NiAs-type BaO (P63/mmc), (10-10) surface, 16.2 Å film
functional: LDA
remark: doubtful: it includes the strain energy of another functional's geometry
E<sub>surf</sub>: 0.8 J m⁻²

Ta<sub>2</sub>Nb<sub>2</sub>C<sub>3</sub> (R-3m, no. 166)
functional: PBEsol
minimum optical phonon frequency ω<sub>min</sub> at the Γ point (imaginary modes negative): 61.97 1/cm

SrCaIr<sub>4</sub>In<sub>4</sub> (Cmmm, no. 65)
functional: LDA
heat of formation: -0.2 eV atom⁻¹

LaB<sub>2</sub>C (R-3m, no. 166), tantalum at the lanthanum position (3-fold site), 1-in-6 replacement
functional: HISS
density of electronic states g(E) within roughly 0.4 eV on either side of the Fermi level: 0.164 states/eV per atom

ordered GaP<sub>0.6</sub>As<sub>0.4</sub> (Cm, no. 8)
functional: BEEF-vdW
remark: doubtful: it includes the strain energy of another functional's geometry
heat of formation: -0.4 eV atom⁻¹

HfAuAg (P4/nmm, no. 129)
functional: r2SCAN
density of electronic states g(E) within roughly 0.4 eV on either side of the Fermi level: 0.383 states/eV per atom

TiPtAuCu (I-4m2, no. 119)
functional: EAM (force field)
average volume per atom: 15 Å³/atom

Sc<sub>2</sub>In<sub>3</sub>GaN<sub>6</sub> (C2/m, no. 12), neutral indium-on-scandium antisite defect, cell size N<sub>atoms</sub> = 36
functional: HSE06
remark: doubtful: the cells may differ in a second way, such as a distortion that only some of them made, so their differences needn't come from the stated change
calculated width of the largest electronic gap close to E<sub>F</sub>: 1.579 eV
calculated E<sub>gap</sub> (HOMO-LUMO): 1.579 eV

Sr2Pd5P2 (P4/mmm), neutral P vacancy, 36-atom cell
functional: HSE06
density of electronic states g(E) within roughly 0.4 eV on either side of the Fermi level: 0.278 states/eV per atom

La2ScTiO6 (P21/c), (010) surface, 8.5 Å film
functional: HSE06
E<sub>surf</sub>: 1.1 J m⁻²

MnCo<sub>3</sub>Pt<sub>7</sub>Ni<sub>5</sub> (Imm2, no. 44)
functional: MACE-MPA-0 (machine-learned potential)
VRH shear modulus G: 93.20 GPa
Hill-averaged Young's modulus: 244.3 GPa
Poisson's ratio (Voigt–Reuss–Hill average): 0.310

Ti<sub>2</sub>PdAl<sub>8</sub> (P4/mmm, no. 123), magnesium at the titanium position, 1-in-8 replacement
functional: PET-OMat-S (machine-learned potential)
substitution energy: 1.3 eV

RuCo<sub>2</sub>Al, (110) surface slab, approx. thickness 8 Å, Ga instead of the outermost Al
functional: HSEsol
magnetic moment per atom: 1.3 μB per atom

Ba2AgGa4Ge3 (P-4m2), neutral Ba vacancy, 30-atom cell
functional: PBEsol
density of electronic states g(E) within roughly 0.4 eV on either side of the Fermi level: 0.353 states/eV per atom

ordered Ga<sub>0.4</sub>Al<sub>0.6</sub> (R-3m, no. 166), lead at the aluminum position (next to 6 Al and 6 Ga), 1-in-21 replacement
functional: mBEEF
remark: doubtful: it includes the strain energy of another functional's geometry
substitution energy: 1.0 eV

ScCu<sub>4</sub>Al (F-43m, no. 216)
functional: r2SCAN+D3(BJ)-ATM
density of electronic states g(E) within roughly 0.4 eV on either side of the Fermi level: 0.247 states/eV per atom